DFT results

When the Te–Al complex in a silicon layer with a thickness of 3 µm and a doping concentration of 1.5×10^15 cm^-3 is calculated with PBE plus HSE06's difference at one k-point, with HSE06 band edges, the first trap level above Ev is 0.984 eV and the EC − ET of the last level is 0.171 eV. When Se in 7 µm thick Si doped to 3 × 10¹⁵ cm⁻³ is calculated with VASP (PBE, full mesh), the first trap level above Ev is 0.382 eV, the EC − ET of the last level is 0.433 eV and the dark current density (log10) is -16.9 A/cm².